r2SCAN run on Mo at the Σ5 (310)[001] symmetric tilt grain boundary in bcc W, one solute atom per 0.79 nm² (remark: this method missed its lab check) finished: E_seg at the most favorable segregation site, relative to a substitutional site in bulk W (negative if bound) = -0.11 eV